WMo2N3 in Cmc21
functional: PET-OMAD-S (machine-learned potential)
polycrystalline shear modulus in the Voigt-Reuss-Hill approximation: 205.4 GPa
E_VRH: 516.3 GPa
ν_VRH: 0.257
isotropic aggregate VP: 7.309 km/s
vt (polycrystal): 4.182 km/s
elastic-constant Debye temperature TD: 645.5 K